Task: estimate the hybrid DFT (HSE06) result for CoCuIn (I4mm, #107).
Answer: bulk modulus 137 GPa

Q: What does PET-MAD-S 1.6+D3(BJ) (machine-learned potential) give for Ba$_2$ZrSnO$_6$ (P4/mmm, #123)?
A: The bulk modulus is 156 GPa.

Task: estimate the DFT (PBEsol) result for Ti$_2$MoGe$_6$ (C222, #21).
Answer: bulk modulus 145 GPa

Task: estimate the DFT (PBEsol) result for Ti$_7$Te (Fm$\bar{3}$m, #225).
Answer: bulk modulus 122 GPa

Q: What does MACE-MPA-0 (machine-learned potential) give for NaAg$_2$ScCl$_6$ (R3, #146)?
A: The bulk modulus is 23 GPa.

Q: What does PET-OMat-S (machine-learned potential) give for Al$_4$N$_3$P (Amm2, #38)?
A: The bulk modulus is 140 GPa.

Task: estimate the DFT (PBEsol) result for TaCoNiAl$_5$ (Pmm2, #25).
Answer: bulk modulus 148 GPa

Q: What does hybrid DFT (HSE06) give for Sc2AuTl (P4/mmm)?
A: The bulk modulus is 85 GPa.